DFT results

When Na2CuPS4 [I-4] is calculated with PBEsol, the static permittivity is 14. When CaCu2SiS4 [I-42m] (on the lattice of SrCu2SiS4) is calculated with r²SCAN, the static permittivity is 14. As measured, KN3 (I4/mcm) has a static permittivity of 6.9. When potassium azide (KN3) [R-3m] is calculated with PBEsol, the static permittivity is 4. We ran PBEsol on Zn5S3Te2 [C2] and found that its static permittivity is 10. We ran SG4 on CdBeSeTe [Pmm2] (remark: doubtful) and found that its static permittivity is 11. When Li2KF3 [Immm] is calculated with PBEsol, the static permittivity is 8. When VLiCdO4 [Cmcm] (at 5 GPa) is calculated with r²SCAN, the static permittivity is 9. We ran PBEsol on CdZn2BeS4 [P-42m] and found that its static permittivity is 9. In experiments on unstrained SiO2 (amorphous, fused quartz), the static permittivity is 3.9 (at 1 MHz). When moganite (silicon(IV) oxide) [C2/c] (+1.5% biaxial strain in the (010) plane) is calculated with r²SCAN+D3(BJ)-ATM, the static permittivity is 4. We ran r²SCAN on TaTlBa2O6 [Fm-3m] (on the lattice of Ra2TlTaO6) and found that its static permittivity is 54. When CsK2InCl6 [R-3] is calculated with BLYP, the static permittivity is 6. When RaLi2GeSe4 [I-42m] is calculated with r²SCAN+D3(BJ)-ATM, the static permittivity is 9. When Al2GaN3 [Imm2] (at 20 GPa) is calculated with r²SCAN, the static permittivity is 8. When CsC2O2 [C2/m] (-1.2% uniaxial strain along [010]) is calculated with r²SCAN, the static permittivity is 6. We ran r²SCAN on silver zinc phosphate (AgZnPO4) [I-4] (-0.8% biaxial strain in the (001) plane) and found that its static permittivity is 7. As measured, CaF2 (phase not stated) has a static permittivity of 6.8 (single crystal, 303 K, as-cleaved, at 100 Hz and 1 MHz). We ran r²SCAN on CaF2 [P-62m] and found that its static permittivity is 12.